Ba₂UCu₂S₅ in C2/m, #12; HISS (remark: doubtful); calculated widest gap near the Fermi level: 1.752 eV
4H-ZnS in P6₃mc, #186; DFT (LDA); calculated widest gap near the Fermi level: 1.950 eV; calculated gap between filled and empty levels: 1.950 eV [measured: band gap 3.85 eV (4H)]
Mg₃CdZn₂Te₆ in Cm, #8, Li_Zn (site 1 of 2), 16.7% Li-doped; SG4; calculated widest gap near the Fermi level: 1.583 eV; calculated gap between filled and empty levels: 0.000 eV
Cd₃HgZn₄S₈ in Pm, #6; DFT-PBEsol; calculated widest gap near the Fermi level: 0.948 eV; calculated gap between filled and empty levels: 0.948 eV
Li₆NCl₃ in P-3m1, #164; AM05; calculated widest gap near the Fermi level: 2.127 eV; calculated gap between filled and empty levels: 2.127 eV
FePSe in P2₁/c, #14, V_Fe⁰, 48-atom supercell; HSE12s (remark: doubtful); calculated widest gap near the Fermi level: 0.623 eV
ZrSiO4 in I41/amd, Y substituting for Zr, 1 in 8; DFT-PBEsol; calculated widest gap near the Fermi level: 4.638 eV; calculated gap between filled and empty levels: 0.000 eV [measured: undoped ZrSiO4 (body-centred tetragonal, I41/amd): band gap 6.5 eV (approximate)]
CsCaN3O6 in R3; vdW-DF-cx; calculated widest gap near the Fermi level: 2.787 eV; calculated gap between filled and empty levels: 2.787 eV